DFT results

C₁₅H₈O₄ (P-1) | r2SCAN+rVV10 shifted to the HSE06 gap | computed onset–gap separation (E_onset − E_gap): 0.19 eV | photon energy at which the direct absorption coefficient reaches 10 μm⁻¹: 3.17 eV | direct absorption coefficient at 589 nm: 0.00 per μm | maximum theoretical PV efficiency for a 0.5-micrometer-thick absorber (direct absorption only): 11.1 %
Tl₂RuCl₆ (I4/mmm) | r2SCAN+rVV10 shifted to the HSE06 gap | computed onset–gap separation (E_onset − E_gap): 0.09 eV | photon energy at which the direct absorption coefficient reaches 10 μm⁻¹: 2.62 eV | direct absorption coefficient at 589 nm: 0.39 per μm | maximum theoretical PV efficiency for a 0.5-micrometer-thick absorber (direct absorption only): 17.9 %
KRaBiTeO₆ (P4/nmm) | r2SCAN shifted to the HSE06 gap + spin-orbit coupling | computed onset–gap separation (E_onset − E_gap): 1.24 eV | photon energy at which the direct absorption coefficient reaches 10 μm⁻¹: 3.73 eV | direct absorption coefficient at 589 nm: 0.00 per μm | maximum theoretical PV efficiency for a 0.5-micrometer-thick absorber (direct absorption only): 0.7 %
Cs₃CeAc₃S₈ (R-3m) | r2SCAN+rVV10 shifted to the HSE06 gap | computed onset–gap separation (E_onset − E_gap): 0.22 eV | photon energy at which the direct absorption coefficient reaches 10 μm⁻¹: 2.89 eV | direct absorption coefficient at 589 nm: 0.00 per μm | maximum theoretical PV efficiency for a 0.5-micrometer-thick absorber (direct absorption only): 7.4 %